Calculations on As$_\text{Ge}$–O$_\text{i}$ in diamond-cubic germanium (No. 227) (+1 charge state, lattice parameters fixed at experimental values) with r2SCAN (remark: such values missed their lab check; one k-point can split like atoms by about 0.3 eV) yield an initial-state Ge 2p binding-energy shift from the perfect crystal (one atom 4.7 Å from the defect's centre) of 0.24 eV, an initial-state Ge 2p binding-energy shift from the perfect crystal (one atom 4.8 Å from the defect's centre) of 0.24 eV, an initial-state Ge 2p binding-energy shift from the perfect crystal (one atom 5.0 Å from the defect's centre) of 0.10 eV and an initial-state Ge 2p binding-energy shift from the perfect crystal (one atom 5.3 Å from the defect's centre) of 0.16 eV.